DFT results

* C₂Si₃ [Cm], ε_[100] = -1.2%, uniaxial: PBEsol volume 11.9 Å³ per atom